Simulation summary

wurtzite AlN (P63mc), Ti on Al's site next to Y on Al's site, charge -1, spin 1, about Cs symmetry, nucleus: Al with 4 N at 1.83 to 1.91 Å, 3.17 Å from the atom with the most spin, mean of 2 alike by DD-PBE0 on HSE06 geometries -> quadrupole coupling eQVzz/h of ²⁷Al -3.93 MHz, net spin on the atom (in its Voronoi cell) 0.010 electrons
α-aluminum(III) oxide, complex of Al-site Ga and Al-site Ga, charge +1, spin 1/2, about C1 symmetry, nucleus: Al with 6 O at 1.82 to 1.99 Å, 1.86 Å from the atom with the most spin by DD-PBE0 on HSE06 geometries -> quadrupole coupling eQVzz/h of ²⁷Al -2.82 MHz, net spin on the atom (in its Voronoi cell) -0.010 electrons